Calculated properties

PBEsol ΔSCF on r²SCAN+rVV10 geometries run on α-cristobalite SiO2(101) with 4.9 Q³ silanols/nm², surface O atom (bonded to Si, and to Hf of the adsorbate; 0.3 Å below the adsorbate-free surface's top heavy atom) beside the adsorbed product of the step O-HfI3* + NH3 → O-HfI2(NH2)* + HI (earlier: HfI4 binds at O-H and loses I as HI), coverage 0.61 per nm² (remark: its lab check passed, but had no case like this; the product may have lower forms) finished: core-level O 1s binding energy (from the vacuum level of the adsorbate-free surface, calibrated to one measured line) = 537.11 eV, core-level O 1s binding-energy shift (relative to the substrate's own line) = -0.83 eV
PBEsol ΔSCF on r²SCAN+rVV10 geometries run on Si0.5Ge0.5(100)-(2×1), with one H on each dimer atom, O atom (in C2H5O2; bonded to C, and to Si of the surface) of reacted acetic acid (turned into C2H5O2 (with H from the slab, on Si)), coverage 0.82 per nm² (remark: one random arrangement of the alloy; other products may be lower) finished: core-level O 1s binding energy (from the vacuum level of the adsorbate-free surface, calibrated to one measured line) = 536.46 eV
HSE06 ΔSCF on r²SCAN+rVV10 geometries run on hydroxyl-covered β-Ga2O3(010) slab with 5.8 terminal and 5.8 bridging OH per nm² of surface, surface O atom (bonded to H and Ga, and to Hf of the adsorbate; accepting an H bond from O; 0.7 Å below the adsorbate-free surface's top heavy atom) beside the adsorbed product of the step O-H* + Hf(NMe2)4 → O-Hf(NMe2)3* + HNMe2, coverage 0.73 per nm² (remark: its lab check passed, but had no case like this; the product may have lower forms) finished: core-level O 1s binding energy (from the vacuum level of the adsorbate-free surface, calibrated to one measured line) = 536.36 eV, core-level O 1s binding-energy shift (relative to the substrate's own line) = 0.60 eV
HSE06 ΔSCF on r²SCAN+rVV10 geometries run on hydroxylated (-111) face of monoclinic-phase HfO2 bearing 2.3 terminal and 2.3 bridging OH groups per square nanometer, surface O atom (bonded to 3 Hf, and to Mo of the adsorbate; 1.1 Å below the adsorbate-free surface's top heavy atom) beside intact adsorbed MoF6, coverage 0.76 per nm² (remark: its lab check passed, but had no case like this; partly dissociated, with a bond stretched by over 18%) finished: core-level O 1s binding energy (from the vacuum level of the adsorbate-free surface, calibrated to one measured line) = 536.15 eV, core-level O 1s binding-energy shift (relative to the substrate's own line) = 0.95 eV
HSE06 ΔSCF on r²SCAN+rVV10 geometries run on amorphous InGaZnO4 with 6.9 OH per nm², O atom (bonded to C, and to Ga of the surface) of intact adsorbed CO2, coverage 0.86 per nm² (remark: its lab check passed, but had no case like this; one small patch, and a learned potential made the glass; the surface is metastable, as it has a lower form; at best metastable, as a reacted form is lower; a bond of the surface opens) finished: core-level O 1s binding energy (from the vacuum level of the adsorbate-free surface, calibrated to one measured line) = 536.77 eV, core-level O 1s binding-energy shift (relative to the substrate's own line) = 2.23 eV
r²SCAN ΔSCF run on HfO2 (monoclinic, (010) orientation) between TiN(001) electrode layers, O atom (bonded to 4 Hf at 2.18 to 2.65 Å; 2.1 Å from the defect's centre; 3.8 Å into the monoclinic HfO2(010) from the electrode's outer plane) at interstitial H (1.7 Å into the monoclinic HfO2(010) from the electrode's outer plane) in a stack (remark: atoms' shifts narrowly missed their lab check; one small model of the interface; the stack has a lower, rebuilt form; includes a wider rearrangement of the stack; atoms move off their sites; the oxide's binding energies are probably too high) finished: core-level O 1s binding energy (from the Fermi level, calibrated to one measured line) = 530.85 eV
r²SCAN ΔSCF on r²SCAN+rVV10 geometries run on hydroxyl-covered (0001) face of alpha-Al2O3 bearing 15.3 bridged OH groups per square nanometre, O atom (bonded to O of the surface; accepting 2 H bonds from O) of adsorbed atomic O, coverage 0.73 per nm² (remark: less sure, as electrons probably drifted into a level that the hole pulls down) finished: core-level O 1s binding energy (from the vacuum level of the adsorbate-free surface, calibrated to one measured line) = 535.06 eV, core-level O 1s binding-energy shift (relative to the substrate's own line) = 0.82 eV, final-state (screening) part of the O 1s shift (relative to the substrate's own line) = -0.03 eV
HSE06 ΔSCF on r²SCAN+rVV10 geometries run on Si(100)-(2×1), with one OH and one H on each dimer, and every OH on the same side of the row, O atom (in a molecule with no bond to the surface; bonded to C; accepting an H bond from O) of intact adsorbed acetic acid, coverage 0.85 per nm² (remark: at best metastable, as a reacted form is lower) finished: core-level O 1s binding energy (from the vacuum level of the adsorbate-free surface, calibrated to one measured line) = 536.63 eV
r²SCAN ΔSCF on r²SCAN+rVV10 geometries run on W(110) (clean surface), O atom (in C5O5W; bonded to C, and to 2 W of the surface) of reacted W(CO)6 (split into C5O5W (on W) and CO (on W)), coverage 0.88 per nm² (remark: its lab check passed, but had no case like this; other products may be lower) finished: core-level O 1s binding energy (from the Fermi level, calibrated to one measured line) = 531.32 eV
PBEsol ΔSCF on r²SCAN+rVV10 geometries run on bare NiAl(110), O atom (in C5MoO5; bonded to C; one of 5 alike) of reacted Mo(CO)6 (split into C5MoO5 (on Al and Ni) and CO (on Ni)), coverage 1.08 per nm² (remark: its lab check passed, but had no case like this; other products may be lower) finished: core-level O 1s binding energy (from the Fermi level, calibrated to one measured line) = 532.50 eV
r²SCAN ΔSCF on r²SCAN+rVV10 geometries run on Mo(110) (clean surface), O atom (bonded to C and Si, and to Mo of the surface) of intact adsorbed SiMe3(OMe), coverage 0.89 per nm² (remark: its lab check passed, but had no case like this) finished: core-level O 1s binding energy (from the Fermi level, calibrated to one measured line) = 533.07 eV
RPBE ΔSCF on r²SCAN+rVV10 geometries run on Cu(111) (clean surface), O atom (bonded to C and Si, and to Cu of the surface; one of 2 alike) of intact adsorbed Si(nPr)(OMe)3, coverage 0.67 per nm² (remark: its lab check passed, but had no case like this) finished: core-level O 1s binding energy (from the Fermi level, calibrated to one measured line) = 532.75 eV